Simulation summary

Crystal & Symmetry & Theory & net magnetic moment μ [μB per atom] \\
\hline
Sc2CuSi2 & P4/mbm & DFT-r2SCAN & 0.00 \\